r2SCAN+SOC predicts that the LaPtAuAl2 (100) surface (P4/nmm) (8.7 Å film) has a theoretical Eg of 0.00 eV.
vdW-DF3-opt1 predicts that SrTl2O2 (R-3m) has a theoretical Eg of 1.62 eV.
HSE gives the Au3In3Sb (0001) surface (R-3) (11.2 Å film) a theoretical Eg of 0.00 eV.
HSE gives KVH2Cl2 (P4/mmm) (remark: doubtful: the run may have ended in a false, metastable or unconverged electronic or spin state) a theoretical Eg of 0.00 eV.